Calculated properties

## GaAlLu2O6 in R3
HSE06 results
remark: doubtful: it includes the strain energy of another functional's geometry
formation energy referenced to the R32 phases of LuAlO3 and LuGaO3: -2.510 meV/atom